Calculated properties

slab model of the tetragonal ZrO2 (101) surface (P42/nmc, free-standing, 8 cation layers), indexed on a 3.6 × 3.6 × 5.2 Å cell, in-plane lattice relaxed, with areas as cut, bare | PBEsol on r²SCAN+rVV10 geometries (remark: not checked against measurements) | surface energy (mean of both faces): 1.07 J/m2 | energy relative to the bulk monoclinic (P21/c) phase: 268.8 meV per cation | energy of the crystal that it was cut from relative to the bulk monoclinic (P21/c) phase: 78.7 meV per cation | magnitude of the difference between its faces' vacuum levels: 0.01 eV
free-standing (100) slab of antipolar orthorhombic (Pbca) HfO2 with 6 cation layers, indexed on a 10.0 × 5.2 × 5.0 Å cell, with 1 HCl taken up on each face per 26 Å² cell | r²SCAN on r²SCAN+rVV10 geometries (remark: not checked against measurements) | surface energy (mean of both faces, relative to the crystal and free HCl at 0 K): 0.86 J/m2 | energy relative to the bulk monoclinic (P21/c) phase and free HCl at 0 K: 278.6 meV per cation | energy of the crystal that it was cut from relative to the bulk monoclinic (P21/c) phase: 44.1 meV per cation | energy change from the bare film (per HCl taken up, negative if favorable): -2.059 eV